crystal  space group  method  result
ScY2LaO6  P3m1  MACE-MPA-0 (machine-learned potential)  c11 183.7 GPa; c12 158.2 GPa; c13 91.93 GPa; c33 154.9 GPa; c44 57.67 GPa
Co22B6Sb  Fm-3m  DFT-PBE  cell volume per atom 10.0 Å³ per atom